DFT-r2SCAN predicts that ordered AlAs0.4Sb0.6 [Imm2] has a formation enthalpy of -0.4 eV per atom. PBEsol+D3 gives strontium orthosilicate [I4/mmm] a formation enthalpy of -3.2 eV per atom. Experiment gives Sr2SiO4 (phase not stated) a formation enthalpy of -2270.5 kJ/mol (298 K). r²SCAN+D3(BJ) predicts that ordered Si0.75Ge0.25SSe [P1] has a formation enthalpy of -0.6 eV per atom. DFT-HSE06 predicts that Sn3CSi2 [Imm2] has a formation enthalpy of 0.5 eV per atom. r²SCAN+rVV10 predicts that Ge2P2Te5 [P-3m1] has a formation enthalpy of 0.1 eV per atom. DFT-PBEsol predicts that HfBC [P63/mmc] has a formation enthalpy of -0.4 eV per atom. r²SCAN+rVV10 gives As4Se7 [P-1] (remark: doubtful: it includes the strain energy of another functional's geometry) a formation enthalpy of 0.0 eV per atom. DFT (LDA) gives MgZn4SeTe4 [Imm2] (remark: doubtful: it includes the strain energy of another functional's geometry) a formation enthalpy of -0.5 eV per atom. DFT-r2SCAN gives La2Au [P-3m1] a formation enthalpy of -0.4 eV per atom. TPSS gives B3N2P [R32] (remark: doubtful: it includes the strain energy of another functional's geometry) a formation enthalpy of -0.6 eV per atom. DFT-HSE06 gives ordered Zr0.25Ti0.75AgIn [P-43m] a formation enthalpy of 0.1 eV per atom. SevenNet-0 (machine-learned potential) predicts that MgIn2GeN4 [Pm] has a formation enthalpy of -0.2 eV per atom. DFT-r2SCAN gives CsRb2InCl4 [P2/m] a formation enthalpy of -1.9 eV per atom. r²SCAN+D3(BJ) predicts that Ca6HfSe5S3 [Fmm2] has a formation enthalpy of -2.3 eV per atom. DFT (LDA) gives AuMgBi [P3m1] a formation enthalpy of -0.2 eV per atom. SG4 predicts that KRb2TlCl6 [R-3] has a formation enthalpy of -1.4 eV per atom. DFT-HSE06 gives BeCd4SSe4 [R3m] a formation enthalpy of -0.7 eV per atom. DFT (LDA) predicts that MnZn6CoN2 [I4/mmm] (remark: doubtful: it includes the strain energy of another functional's geometry) has a formation enthalpy of 0.1 eV per atom. SevenNet-0 (machine-learned potential) gives ordered ZnS0.25Se0.5Te0.25 [Cm] a formation enthalpy of -0.7 eV per atom. DFT-PBEsol gives RbKAgSb [Ama2] a formation enthalpy of -0.4 eV per atom. DFT-r2SCAN predicts that KScO2 [P63/mmc] has a formation enthalpy of -3.0 eV per atom. mBEEF gives AuAlSeS [P2] (remark: doubtful: it includes the strain energy of another functional's geometry) a formation enthalpy of -0.7 eV per atom. DFT-HSE06 predicts that LaCeTiAlO6 [R3] (remark: doubtful: it includes the strain energy of another functional's geometry) has a formation enthalpy of -3.5 eV per atom. DFT-HSE06 gives Nb2Ru2CN [Pm] a formation enthalpy of -0.3 eV per atom. MACE-MPA-0+D3(BJ) (machine-learned potential) gives Hf2Sn3S10 [P-3m1] a formation enthalpy of -1.0 eV per atom. DFT-PBEsol predicts that Sb2Te2Se [Immm] has a formation enthalpy of -0.1 eV per atom. MS-B86bl gives YRhPtAu [Pmmm] a formation enthalpy of -0.8 eV per atom. r²SCAN+SOC gives Cu3Ga3SiSe8 [P-4] a formation enthalpy of -0.6 eV per atom. OFR2 gives Ga2AlN2P [P3m1] a formation enthalpy of -0.6 eV per atom. DFT-r2SCAN predicts that Ca2BiI [R-3m] has a formation enthalpy of -1.4 eV per atom. optB88-vdW predicts that CdN6 [C2] has a formation enthalpy of 0.3 eV per atom. Measurements on CdN6 (Pbca) find a formation enthalpy of 107.8 kcal/mol (298 K). DFT (LDA) predicts that GaBPSb [I212121] has a formation enthalpy of 0.0 eV per atom.